DFT results

HgZn₄STe₄ (No. 8), neutral zinc vacancy defect (next to 1 S), 30-atom cell, chemical potentials of the pure elements; PBEsol (remark: doubtful); ΔEf: 2.28 eV
Tl₃FeCl₅ (No. 69), neutral thallium vacancy defect (14-fold site), 36-atom cell, chemical potentials of the pure elements; HSE06 (remark: doubtful: it includes the strain energy of another functional's geometry); ΔEf: 2.20 eV
CaMgTi₂O₆ (No. 146), neutral calcium vacancy defect, 40-atom cell, chemical potentials of the pure elements; r2SCAN; ΔEf: 10.14 eV
Cs₄Sb₂O₅ (No. 8), neutral oxygen vacancy defect (3-fold site), 44-atom cell, chemical potentials of the pure elements; TM (remark: doubtful: it includes the strain energy of another functional's geometry); ΔEf: 3.43 eV
AgSe₂O₅ (No. 2), neutral oxygen vacancy defect (site 5 of 5), 32-atom cell, chemical potentials of the pure elements; HSE06+D3(BJ) (remark: doubtful: it includes the strain energy of another functional's geometry); ΔEf: 0.77 eV
Cd₂Zn₅Te₇ (No. 160), neutral tellurium vacancy defect (site 2 of 7), 42-atom cell, chemical potentials of the pure elements; r2SCAN; ΔEf: 3.32 eV
Mg2Sc3GaO8 (Cm), neutral Ga-on-Sc antisite (site 1 of 3), 28-atom cell, from the pure elements; PBEsol; ΔEf: 5.06 eV
ScAg₂Zn (No. 99), neutral scandium vacancy defect, 32-atom cell, chemical potentials of the pure elements; PBEsol; ΔEf: 1.99 eV
Si5GeSn4 (Imm2), neutral Sn-on-Si antisite (site 5 of 5), 30-atom cell, from the pure elements; PET-OMat-S (machine-learned potential); ΔEf: -0.01 eV
Rb₂Mg₃GeP₄ (No. 21), neutral hydrogen interstitial defect, 30-atom cell, chemical potentials of the pure elements; AM05 (remark: doubtful: it includes the strain energy of another functional's geometry); ΔEf: 0.69 eV
Sr₄Fe₃IrSi₄ (No. 115), neutral iron vacancy defect (site 3 of 3), 24-atom cell, chemical potentials of the pure elements; PET-OMat-S (machine-learned potential); ΔEf: 1.09 eV
Sn₃Ge₉Si₂ (No. 1), neutral tin antisite on the germanium site (site 5 of 9), 28-atom cell, chemical potentials of the pure elements; PBEsol; ΔEf: 0.19 eV
KV₅S₈ (No. 12), neutral vanadium vacancy defect (site 1 of 3), 28-atom cell, chemical potentials of the pure elements; PET-OMat-S (machine-learned potential); ΔEf: 2.55 eV
ordered Mg₀.₅Zn₀.₅La (No. 225), neutral magnesium vacancy defect, 32-atom cell, chemical potentials of the pure elements; HSE06 (remark: doubtful: it includes the strain energy of another functional's geometry); ΔEf: 0.74 eV
SnSb3 (Pmm2), neutral Sn vacancy, 32-atom cell, Sn-rich; PBEsol (remark: doubtful: it relaxed to a cell whose proportions differ from the given one's by over 8%); ΔEf: 1.25 eV
CuInCl4 (I-4), neutral In-on-Cu antisite, 30-atom cell, from the pure elements; r2SCAN; ΔEf: -0.04 eV
Mo₆PtAl (No. 115), neutral molybdenum antisite on the platinum site, 32-atom cell, chemical potentials of the pure elements; OFR2 (remark: doubtful: it includes the strain energy of another functional's geometry); ΔEf: 0.75 eV
PtSiSb (No. 61), neutral silicon vacancy defect, 24-atom cell, chemical potentials of the pure elements; AM05 (remark: doubtful: it includes the strain energy of another functional's geometry); ΔEf: 2.42 eV
MnAu₅Zn₂ (No. 55), neutral manganese vacancy defect, 32-atom cell, chemical potentials of the pure elements; PBEsol; ΔEf: 0.20 eV
A15 Nb₃Sb, neutral antimony antisite on the niobium site, Sb-rich environment, 32 atoms per supercell; r2SCAN; ΔEf: 1.85 eV
Ti₂CrCo (No. 123), neutral titanium antisite on the cobalt site, 32-atom cell, chemical potentials of the pure elements; r2SCAN; ΔEf: 1.31 eV
VIrRh₂ (No. 123), neutral carbon interstitial defect, 32-atom cell, chemical potentials of the pure elements; rev-vdW-DF2 (remark: doubtful: it includes the strain energy of another functional's geometry); ΔEf: 1.42 eV
TaWS₂Se₂, neutral selenium vacancy defect (next to 1 Ta and 2 W) in a sheet, 36-atom cell, chemical potentials of the pure elements; HSE06 (remark: doubtful: it includes the strain energy of another functional's geometry); ΔEf: 2.68 eV
Y3TaPt12 (P4/mmm), neutral Ta-on-Y antisite (site 2 of 2), 32-atom cell, from the pure elements; r²SCAN+SOC (remark: doubtful: it includes the strain energy of another functional's geometry); ΔEf: 1.25 eV
Hf₃Rh₂CuGaAl₂ (No. 8), neutral hafnium antisite on the rhodium site, 27-atom cell, chemical potentials of the pure elements; HSE06 (remark: doubtful: it includes the strain energy of another functional's geometry); ΔEf: 4.76 eV
Fe₂Pd₃Ni₃ (No. 47), neutral oxygen interstitial defect, 32-atom cell, chemical potentials of the pure elements; r2SCAN; ΔEf: -0.11 eV
VMo₃Ge₅Si₃ (No. 6), neutral vanadium antisite on the molybdenum site (site 1 of 3), 24-atom cell, chemical potentials of the pure elements; LDA (remark: doubtful: it includes the strain energy of another functional's geometry); ΔEf: 0.29 eV
Sn2BiSbSe5 (Cm), neutral Se vacancy (site 4 of 5), 36-atom cell, from the pure elements; BEEF-vdW (remark: doubtful: it includes the strain energy of another functional's geometry); ΔEf: 1.50 eV
Cd₅ZnSe₄Te₂ (No. 8), neutral cadmium vacancy defect (site 5 of 5), 36-atom cell, chemical potentials of the pure elements; r2SCAN; ΔEf: 3.32 eV
ordered GaP₀.₇₅As₀.₂₅ (No. 6), neutral arsenic interstitial, 32-atom cell, chemical potentials of the pure elements; PBEsol (remark: doubtful); ΔEf: 3.77 eV
Pb₂CdSeTe₂ (No. 164), neutral cadmium antisite on the lead site, 24-atom cell, chemical potentials of the pure elements; MACE-MPA-0 (machine-learned potential); ΔEf: 0.33 eV
Sb₂SeTe₂ (No. 2), neutral antimony vacancy defect (next to 1 Se and 5 Te), 30-atom cell, chemical potentials of the pure elements; r²SCAN+D4+SOC (remark: doubtful: it includes the strain energy of another functional's geometry); ΔEf: 1.33 eV